Crystal & System & Functional & Remark & Result \\
\hline
an Al vacancy near the interface of amorphous Al2O3 on amorphous InGaZnO4 & 1.8 Å into the amorphous Al2O3 from interface 1 & HISS & one site in one model; a metastable level in HSE06; includes a wider rearrangement of the stack; the same calculation in HSE06 missed its lab check & -1/-2 CTL referenced to the VBM of amorphous InGaZnO$_{4}$ 2.14 eV; -2/-3 CTL referenced to the VBM of amorphous InGaZnO$_{4}$ 1.53 eV \\
Zn on the Si site near the a-SiO$_{2}$/a-InGaZnO$_{4}$ heterointerface (interface model 2) & 1.6 Å from interface 2 in a-SiO$_{2}$, coordinated by 4 O & TASK & one site in one model; one charge is only metastable; includes a wider rearrangement of the stack; not converged with the cell's size; the same calculation in HSE06 missed its lab check & -1/-2 CTL referenced to the VBM of amorphous InGaZnO$_{4}$ -0.12 eV \\